PBEsol gives tetragonal Rh2VSn [I4/mmm, tetragonal] a formation energy of -0.42 eV/atom. r2SCAN+D4 gives monoclinic TiS3 [P21/m, monoclinic] (remark: the highest polar mode's) a TO phonon at Γ of 568 cm⁻¹.